Simulation summary

| Crystal | Symmetry | Theory | Remark | Mean electron effective mass [m_e] |
|---|---|---|---|---|
| Al2GaBSb4 | Pm, no. 6 | r²SCAN | - | 0.21 |
| CdAl4As4S | R3m | GGA-PBEsol | doubtful | 0.12 |
| Lu4Si3GeO14 | Pm, no. 6 | r2SCAN+rVV10 | - | 0.52 |
| KZn2AlS4 | I-42m | r²SCAN | - | 0.23 |
| Na2ZnGeSeS3 | Cm | GGA-PBEsol | - | 0.24 |
| ZnSc2ZrN4 | I-4 | vdW-DF3-opt1 | - | 4.78 |
| AlPdZrLi | F-43m, no. 216 | r²SCAN | - | 1.06 |
| Ba3HfTi2O9 | P-3m1 | mBEEF | - | 0.73 |
| Ga2Cu2Se3S | C2, no. 5 | r²SCAN | - | 0.10 |
| In2Al3P4Sb | R3m | mBEEF | - | 0.16 |
| PtSn2Ti2S10 | P-3m1, no. 164 | TM | - | 1.03 |
| LiSr2AgO4 | P4/mmm | HSEsol | - | 0.96 |
| OsCs2O2Cl4 | C2/m, no. 12 | r2SCAN+D3(BJ)-ATM | doubtful | 6.26 |
| Mg2Si2P3Sb | C2, no. 5 | AM05 | - | 0.30 |
| LiNbPtZn | F-43m | WC | - | 0.20 |
| Al2ScN3 | I-4m2, no. 119 | mTASK | - | 0.48 |
| CdNaCsTe2 | I-4m2, no. 119 | BLYP | - | 0.17 |
| CaSiAs2 | I-42d, no. 122 | GGA-PBEsol | - | 0.45 |
| LiSrP | P4/nmm | r²SCAN | - | 0.26 |
| Al8CdCaO14 | C2, no. 5 | GGA-PBEsol | - | 0.43 |
| ScRbS2O8 | P-3m1, no. 164 | r2SCAN+D3(BJ)-ATM | doubtful | 1.30 |
| NbCsO3 | R3m, no. 160 | LDA (VWN) | - | 1.58 |
| KTlAu4Nb2S8 | Pm | GGA-PBEsol | - | 0.61 |
| BiCa2LiO | P4/mmm, no. 123 | GGA-PBEsol | doubtful: the gap is so narrow that the bands may be inverted | 0.08 |
| MgKBN2 | I-4m2, no. 119 | r²SCAN | - | 0.46 |
| SrAg6F8 | R-3 | LDA | - | 0.65 |
| NbLuMg2O6 | R3, no. 146 | r2SCAN+D3(BJ) | doubtful | 2.29 |
| Ba3B2Sn3O12 | P-62m, no. 189 | GGA-PBEsol | - | 0.44 |
| half-Heusler PtScSb | - | r²SCAN | - | 1.12 |
| MgLiSb | P63mc, no. 186 | GGA-PBEsol | - | 0.29 |
| Al2S2BrI | Pmm2, no. 25 | LDA | - | 0.41 |
| InLiF4 | Cmmm, no. 65 | TASK | - | 0.75 |